DFT results

Task: estimate the r2SCAN+rVV10 result for C2H6 adsorbed on bare Pd(111) (coverage 0.95 per nm², intact).
Answer: shortest bond from adsorbate H to surface Pd 2.22 Å, largest change in C-H bond length on adsorption 0.017 Å and largest change in C-C bond length on adsorption -0.003 Å